Simulation summary

| formula | symmetry | theory | remark | magnetic moment per atom [μB per atom] |
|---|---|---|---|---|
| Nd2PdAs2 | P6_3/mmc | r2SCAN | 4f moments left out | 0.0 |
| Cs2AgInI6 | Fm-3m | r2SCAN | - | 0.0 |
| ZrRb$_2$F$_6$ | P$\bar{3}$m1 | r2SCAN | - | 0.0 |
| LuLaTe$_3$ | Cmcm | BEEF-vdW | - | 0.0 |
| TcMnO$_3$ | R32 | HSE06 | - | 0.0 |
| BaCaMn2O6 | C2221 | PBEsol | - | 0.0 |
| OsTiP | P4/nmm | r²SCAN+rVV10 | - | 0.0 |
| Pt$_5$LaAs | R$\bar{3}$m | r2SCAN | - | 0.0 |
| CrBa$_3$O$_5$ | P4/mbm | r²SCAN+U | - | 0.0 |
| Ni3Fe3Se8 | R-3m | r2SCAN | - | 0.0 |
| LuBC$_2$ | Pbam | r2SCAN | - | 0.0 |
| FeCsCl$_4$ | I4$_1$/a | PBE | - | 0.0 |